Simulation summary

PdCaSrBa2 (P4/mmm, No. 123) by r²SCAN => wavelength of the dip in R(λ) 470 nm, reflectivity at the dip 32 %
Rh5Zr3Si2 (P4/mbm, No. 127) by r²SCAN => Rh–Si nearest-neighbor distance 2.43 angstrom, Zr–Si nearest-neighbor distance 2.69 angstrom, Zr–Rh nearest-neighbor distance 2.77 angstrom